DFT results

* junction between GaAs₁₋ₓPₓ (x = 0.375) and In₀.₁₈₇₅Al₀.₃₇₅Ga₀.₄₃₇₅P, pseudomorphic on GaAs(001): HSE06 + SOC conduction band step from the first layer to the second layer -0.114 eV, valence band step from the second layer to the first layer 0.480 eV, calculated energy gap of the first layer 1.605 eV, calculated energy gap of the second layer 1.971 eV
* selenium replacing silicon at the interface between NiSi(101) and Si(111), 0.97 x 10^14 cm^-2: DFT (r2SCAN) (remark: an idealized interface; this method failed its lab check) impurity energy at the interface relative to the Si interior -2.65 eV, segregation energy from bulk NiSi -2.54 eV, electron Schottky barrier height shift, doped minus undoped -0.07 eV
* junction between SrₓPb₁₋ₓSnO₃ (x = 0.5) and BaₓCa₁₋ₓZrO₃ (x = 0.5), pseudomorphic on Sr₀.₅Pb₀.₅SnO₃(001): a dielectric-dependent hybrid + SOC valence band step from the second layer to the first layer 0.964 eV, calculated energy gap of the first layer 3.290 eV, calculated energy gap of the second layer 5.546 eV
* bilayer with GaS on top of phosphorene: r2SCAN+rVV10 with HSE06 band edges (remark: this method failed a lab check: barrier for holes) valence band step from the top layer to the bottom layer 1.424 eV
* junction between In₀.₆₂₅Ga₀.₃₇₅As₀.₆₂₅P₀.₃₇₅ and In₀.₇₅Ga₀.₂₅As₀.₈₇₅P₀.₁₂₅, pseudomorphic on InP(001): HSE06 + SOC conduction band step from the first layer to the second layer -0.185 eV, valence band step from the second layer to the first layer -0.121 eV, calculated energy gap of the first layer 0.871 eV, calculated energy gap of the second layer 0.565 eV
* Ca(001) in contact with MgO(001) (rock salt structure): r2SCAN+rVV10 (remark: this method failed its lab check) work of separation 0.36 J m⁻², work of adhesion W_ad (at most 2γ_metal) 0.36 J m⁻², equilibrium wetting angle θ_eq 110 deg
* crystalline MoNb on amorphous Al2O3 with 7 O/nm² between them: r2SCAN with HSE06 band edges (remark: a learned potential made the glass; doubtful) φ_Bp 3.548 eV
* Te_Si substitutional impurity at the TiN(001)∥Si(001) interface, 0.67 x 10^14 cm^-2: DFT (r2SCAN) (remark: an idealized interface; this method failed its lab check) electron Schottky barrier height shift, doped minus undoped 0.02 eV
* P6222 NbGe2(10-10) on Fddd Sc2Te3(001): r2SCAN+rVV10 minimum atom–atom distance between film and substrate 2.72 Å, interface dipole Δ -0.79 eV
* BaTe(100) [Fm-3m]/Sm₂O₂S(0001) [P-3m1]: r2SCAN+rVV10 with HSE06 band edges (remark: 4f levels left out) valence band step from the substrate to the film 1.52 eV, conduction band step from the substrate to the film -0.37 eV
* Fm-3m LaMg3(100) on P4/nmm LaOF(100): r2SCAN+rVV10 with HSE06 band edges (remark: this method failed a lab check: a barrier's change between two metals on one substrate) φ_Bn 1.78 eV, φ_Bp 4.61 eV
* Er₅Si₃/AlN(0001) contact: DFT (r2SCAN) interface energy 1.53 J m⁻²
* VRh₃(111) [Pm-3m] on a WS₂(0001) [P6₃/mmc] substrate: r2SCAN+rVV10 minimum atom–atom distance between film and substrate 2.33 Å, interface dipole Δ 0.48 eV
* P-4m2 InGaAs2(100) [zincblende (110)] on P-3m1 CaZn2As2(10-11): r2SCAN+rVV10 with HSE06 band edges valence band step from the substrate to the film -0.31 eV, conduction band step from the substrate to the film -0.97 eV
* 4H-SiC with a Si₀.₈Al₀.₂O₀.₇₆N₀.₇₆ overlayer: r2SCAN with hybrid band edges (remark: a learned potential made the glass; this method failed a lab check: barrier for electrons) conduction band offset (CBO, the insulator minus the semiconductor) 1.937 eV
* Si(110) [Fd-3m] on an InGaP₂(112) [P-4m2] [zincblende (110)] substrate, lattice match 2: r2SCAN+rVV10 work of separation 2.48 J m⁻², d_min across the interface 2.28 Å, interface dipole Δ 0.26 eV
* AgAlTe₂(110) [I-42d] on a CdZnTe₂(112) [P-4m2] [zincblende (110)] substrate, lattice match 2: r2SCAN+rVV10 work of separation 0.79 J m⁻², d_min across the interface 2.62 Å, interface dipole Δ 0.12 eV
* V₃Sb/Si(001) contact: r2SCAN with HSE06 band edges (remark: this method failed its lab check) φ_Bn 0.62 eV, φ_Bp 0.50 eV
* GaAs on Ge(110) with Zn incorporated on Ge sites at the interface, 1.46 x 10^14 cm^-2: hybrid DFT (HSE06) ΔE vs. main interface site (Ge site, Ge interior) 0.19 eV, dopant energy on the Ge lattice site in the second Ge atomic layer from the interface, relative to the primary interface site 0.17 eV, energy of the substitutional solute in the first atomic layer on the Ge side, relative to the primary interface site 0.00 eV
* Bi₂Se₃(0001) [R-3m]/CdCN₂(01-12) [R-3m]: r2SCAN+rVV10 with HSE06 band edges valence band step from the substrate to the film -0.43 eV
* junction between AlAs₁₋ₓPₓ (x = 0.1875) and InₓGa₁₋ₓAs (x = 0.1875), pseudomorphic on In₀.₅Ga₀.₅P(001): HSE06 + SOC conduction band step from the first layer to the second layer -0.201 eV, valence band step from the second layer to the first layer -0.715 eV, calculated energy gap of the first layer 1.946 eV, calculated energy gap of the second layer 1.030 eV
* bilayer with GeS on top of PtSTe: r2SCAN+rVV10 with HSE06 band edges (remark: this method failed a lab check: barrier for holes) valence band step from the top layer to the bottom layer 0.479 eV
* P63/mmc Ti2GaC(0001) on I4/mmm In(101): r2SCAN+rVV10 work of separation 2.97 J m⁻², minimum atom–atom distance between film and substrate 2.83 Å, contact potential 0.71 eV
* Cr₂AlC(0001) [P6₃/mmc] on a Ca₄Bi₂O(001) [I4/mmm] substrate: r2SCAN+rVV10 minimum atom–atom distance between film and substrate 2.85 Å, interface dipole Δ 2.22 eV